DFT results

A surface Ru atom (bonded to 9 Ru, and to 2 C of the adsorbate; 0.1 Å above the adsorbate-free surface's top heavy atom) beside the adsorbed product of the step Pt(MeCp)Me3 → C9H15Pt* + H* (Pt(MeCp)Me3 dissociates at a C-H bond of the ring's methyl) on clean Ru(0001) (adsorbed at an areal density of 0.99/nm²) was studied in PBEsol ΔSCF on r²SCAN+rVV10 geometries (remark: its lab check passed, but had no case like this; the product may have lower forms), where its binding energy E_b of the ruthenium 3d5/2 level with respect to the Fermi energy after calibration to one experimental line equals 279.69 eV and its Ru 3d5/2 CLS relative to the substrate component equals -0.30 eV.